Computed values

Formula & Space group & Case & Method & Remark & Principal component of A(¹⁴N) with the smallest absolute value [MHz] & Intermediate-magnitude principal value of the ¹⁴N hyperfine tensor [MHz] & ¹⁴N HFC tensor principal value of greatest magnitude [MHz] & Part of the ¹⁴N hyperfine constant a$_{iso}$ due to core-electron spin polarization [MHz] \\
\hline
aluminium nitride & - & defect pair of interstitial N and B incorporated on the Al sublattice (N$_{\mathrm{i}}$–B$_{\mathrm{Al}}$), charge +1, spin 1, about Cs symmetry, nucleus: N with 1 N at 1.27 Å, 1 B at 1.62 Å and 1 Al at 2.02 Å, part of the defect and with the most spin & HSE06 hybrid DFT & the ground state is unsure & -9.06 & 10.8 & 44.3 & -23.6 \\
h-boron nitride & P6$_{3}$/mmc & defect pair of a vacancy on the B sublattice and antisite N on the B sublattice (VB–NB), at the measured lattice, charge 0, spin 1/2, about Cs symmetry, nucleus: N with 3 N at 1.23 to 1.39 Å, part of the defect, 3.92 Å from the atom with the most spin & HSE06 hybrid DFT & - & -0.23 & -0.63 & -0.97 & 0.06 \\